{"formula": "hexagonal Zr3Hf3GeSi2", "sg": "P-62m", "xc": "optB86b-vdW", "calculated band gap [eV]": 0.0}
{"formula": "tetragonal CaIrAl4Si2", "sg": "P4/mmm", "case": "applied [100]–[001] shear of +2.4%", "xc": "HSE06", "calculated band gap [eV]": 0.0}